Crystal, Space group, Case, Theory, Remark, Result
"(-111) surface of monoclinic HfO2, bare at first, then loaded with 5.3 HBr per nm²", -, "removal of one surface atom as H2O(g), 1.31 nm^2 surface supercell", RPBE//r2SCAN+rVV10, "not checked against measurements; a rebuilt layer, which a real surface needn't reach; an upper bound", "lowest removal energy found among the sites, with any ligands supplied by the surface 0.59 eV"
the reaction PO* → O* + P* on Co/Si-terminated CoSi(100), -, -, optB88-vdW//rev-vdW-DF2, not checked against measurements, ΔrE for separately adsorbed species -0.29 eV
oxygen vacancy near the a-HfO2/a-In2O3 interface, -, "1.6 Å into the amorphous In2O3 from interface 2, total charge 0, reaction: the O vacancy + H2 → 2 H on its cations", HISS, one path at one site in one model; may include a change elsewhere in the stack; not checked against measurements, activation energy of the reverse reaction 1.08 eV
polar Pca2₁ phase of ZrO2 with 6.25 cat.% Gd and compensating vacancies on 1.56% of O sites, -, "(001) film with εxx = εyy = -3% in the film plane, one Zr30Gd2O63 SQS supercell, all polar units switched together via the tetragonal phase", r2SCAN+rVV10, this method missed its lab check; real films switch at far lower fields, "intrinsic Ec from the steepest slope of the path (forward) 9.9 MV/cm; homogeneous-switching coercive field from the path's steepest slope, backward 6.9 MV/cm"
Na on W's site in free-standing monolayer 2H-WS2, -, -, rev-vdW-DF2, such values missed their lab check, (-/2-) double acceptor level above the valence band 1.99 eV; (-/2-) double acceptor level below the conduction band -0.13 eV; ε(-1/-2) vs. vacuum -3.94 eV
gas-phase dissociation SiMe2(OiPr) → SiMe2 + OiPr, -, -, r2SCAN-D4//ωB97X-D3(BJ), not checked against measurements, bond dissociation energy (BDE) at 0 K 3.93 eV
a-InGaZnO4 at a low density of 4.75 g/cm³, -, "O atom (bonded to 1 In and 2 Ga at 1.84 to 2.28 Å), undefected host, quenched structure no. 2", r2SCAN with semicore states, such values missed their lab check; a learned potential made the glass, C_Q(¹⁷O) 4.50 MHz
gaseous W(OH), -, name: hydroxotungsten, PBE0-D3(BJ)//ωB97X-D3(BJ), a ground state's spin is unsure, electronic energy of the S = 5/2 state relative to the S = 3/2 state -0.32 eV
ZrO2, P42/nmc, Ag on Zr's site, r2SCAN with HSE06 band edges, less sure for a partly filled d or f shell; a charge may not be stable; the host's gap may be too narrow, (+/0) donor level above the valence band 1.45 eV; (+/0) donor level below the conduction band 4.26 eV; (0/-) acceptor level above the valence band 1.56 eV; (0/-) acceptor level below the conduction band 4.15 eV
appearance of Cl⁺ from gaseous SbFCl under electron impact (co-products: SbF + 2 e⁻), -, -, ωB97M-V//ωB97X-D3(BJ), not checked against measurements, thermodynamic threshold (T = 0 K) 16.33 eV
polar Pca2₁ phase of ZrO2 with 3.12 cat.% Mg and compensating vacancies on 1.56% of O sites, -, "(111) film, +1% biaxial strain, Zr31MgO63 SQS cell, single domain, axis 1 = long axis, axis 3 ∥ P (fluorite reference)", LDA, not checked against measurements, stiffness coefficient C11 349 GPa; stiffness coefficient C22 376 GPa; stiffness coefficient C33 373 GPa; stiffness coefficient C23 127 GPa; stiffness coefficient C13 112 GPa; stiffness coefficient C12 140 GPa
(110) face of bare tungsten, -, "ordered monolayer of the amine C8H19N (R-NH2 → RNH2*, R = octyl), molecular coverage 4.04 nm⁻², 2 per periodic cell", r2SCAN+rVV10 on rev-vdW-DF2 geometries, not checked against measurements, reaction energy per molecule relative to the uncoated surface and gas-phase molecules (negative = favorable) -1.83 eV; bare-surface work function Φ0 5.02 eV